First-principles data

compound & theory & remark & result \\
\hline
non-crystalline Zr-Hf-O (cation ratio Zr:Hf = 80:20) & r²SCAN with HSE06's shift & a learned potential made the glass & calculated optical gap E$_{opt}$ from Tauc extrapolation 5.135 eV; refractive index at 633 nm 2.178 \\
non-crystalline aluminum strontium oxynitride (Al$_{0.58}$Sr$_{0.42}$O$_{0.618}$N$_{0.448}$) & r²SCAN with HSE06's shift & a learned potential made the glass & calculated optical gap E$_{opt}$ from Tauc extrapolation 3.196 eV; refractive index at 633 nm 1.939 \\
non-crystalline silicon aluminum zirconium oxynitride (Si$_{0.56}$Al$_{0.26}$Zr$_{0.18}$O$_{0.784}$N$_{0.724}$) & r²SCAN with HSE06's shift & a learned potential made the glass & calculated optical gap E$_{opt}$ from Tauc extrapolation 3.775 eV; refractive index at 633 nm 1.957 \\
non-crystalline S$_{0.49}$Se$_{0.27}$Ge$_{0.13}$Te$_{0.11}$ & r²SCAN with HSE06's shift & a learned potential made the glass; this method failed a lab check: Tauc gap, between like materials & calculated optical gap E$_{opt}$ from Tauc extrapolation 1.584 eV \\